Calculated properties

compound, symmetry, case, functional, result
ordered Sr0.75Ca0.25F2, "I4/mmm, #139", "F_i×, 48-atom supercell, elemental reference states", r2SCAN+D3(BJ), formation enthalpy 0.5 eV
Zr3TiTe8, R-3m, "sheet, 2 layers", DFT-LDA, electron work function 5.1 eV
NbTi3, "Amm2, #38", "(010) facet, 4.7 Å thick layer", r²SCAN, surface energy 1.9 J m-2
Ag2Au2La, "I4/mmm, #139", -, GGA-PBEsol, average volume per atom 21 Å³/atom